DFT-r2SCAN run on Mg2InSbN4 [Pmn2_1, #31], (010) face finished: valence band maximum below the vacuum level = 5.11 eV
r²SCAN+rVV10 run on PbIn2S4 [Pnma, #62], (100) face finished: valence band maximum below the vacuum level = 6.40 eV
DFT-r2SCAN run on α-PbO2-type GeO2 [Pbcn], (021) surface finished: valence band maximum below the vacuum level = 8.43 eV
DFT-r2SCAN run on ordered Ba0.5Sr0.5O2 [C2/m, #12], (100) face finished: valence band maximum below the vacuum level = 4.79 eV
r²SCAN+rVV10 run on InGa3Se5 [I212121], (010) surface finished: valence band maximum below the vacuum level = 5.63 eV
r²SCAN+rVV10 run on SbC2N2F5 [Cmcm, #63], (111) face finished: valence band maximum below the vacuum level = 10.11 eV
DFT-r2SCAN run on K3ScF6 [Ia-3, #206], (111) face finished: valence band maximum below the vacuum level = 6.84 eV
DFT-r2SCAN run on CuBe3AlO5 [R3m], (11-20) surface finished: valence band maximum below the vacuum level = 4.83 eV
r²SCAN+rVV10 run on CuBe2InTe4 [I-42m, #121], (102) face finished: valence band maximum below the vacuum level = 5.07 eV
r²SCAN+U+rVV10 run on Cs2W2O7 [P2_1/c, #14], (010) face finished: valence band maximum below the vacuum level = 4.91 eV
r²SCAN+U run on WMoO6 [P21], (10-2) surface finished: valence band maximum below the vacuum level = 9.07 eV
DFT-r2SCAN run on Tl2CdO2 [R-3m, #166], (0001) face finished: valence band maximum below the vacuum level = 4.95 eV
r²SCAN+rVV10 run on Ga2S3 [P321, #150], (0001) face finished: valence band maximum below the vacuum level = 5.61 eV
r²SCAN+rVV10 run on Ag2CdSiO4 [Pc, #7], (010) face finished: valence band maximum below the vacuum level = 5.84 eV
DFT-r2SCAN run on Na2ZnSnO4 [Pc, #7], (010) face finished: valence band maximum below the vacuum level = 5.76 eV
DFT-r2SCAN run on Sb2Si2O7 [C2/m, #12], (001) face finished: valence band maximum below the vacuum level = 4.71 eV
r²SCAN+rVV10 run on CuAlSi2N4 [I-4, #82], (110) face finished: valence band maximum below the vacuum level = 5.13 eV
r²SCAN+rVV10 run on ZnSeO3 [Pnma, #62], (001) face finished: valence band maximum below the vacuum level = 6.87 eV
DFT-r2SCAN run on Ba3Sc2O6 [I4/mmm, #139], (001) face finished: valence band maximum below the vacuum level = 4.02 eV
DFT-r2SCAN run on Ag4(SO4)Te [P2_13, #198], (100) face finished: valence band maximum below the vacuum level = 6.20 eV
r²SCAN+rVV10 run on Pb2MgCl6 [P-3, #147], (0001) face finished: valence band maximum below the vacuum level = 7.38 eV
r²SCAN+rVV10 run on TlScTe2 [R-3m], (0001) surface finished: valence band maximum below the vacuum level = 3.58 eV
DFT-r2SCAN run on AgGaOS [P2_1/c, #14], (100) face finished: valence band maximum below the vacuum level = 5.15 eV
DFT-r2SCAN run on La2SnO [P2_1/c, #14], (100) face finished: valence band maximum below the vacuum level = 2.89 eV
r²SCAN+rVV10 run on TeO2 [P2_12_12_1, #19], (110) face finished: valence band maximum below the vacuum level = 6.33 eV
DFT-r2SCAN run on Al2CO [Pna2_1, #33], (110) face finished: valence band maximum below the vacuum level = 3.70 eV
DFT-r2SCAN run on Li3AgAu2Ga6O12 [P-31m, #162], (2-1-12) face finished: valence band maximum below the vacuum level = 4.99 eV
r²SCAN+rVV10 run on MgHgTe2 [R-3m], (01-12) surface finished: valence band maximum below the vacuum level = 5.38 eV
DFT-r2SCAN run on Ca9As2Se6 [Cmcm, #63], (130) face finished: valence band maximum below the vacuum level = 3.95 eV
r²SCAN+rVV10 run on Ca4Sn3Te7 [R-3m, #166], (0001) face finished: valence band maximum below the vacuum level = 4.52 eV
DFT-r2SCAN run on SrBiZnVO6 [Pnma, #62], (100) face finished: valence band maximum below the vacuum level = 7.14 eV
r²SCAN+U+rVV10 run on SnWO4 [P213], (201) surface finished: valence band maximum below the vacuum level = 6.52 eV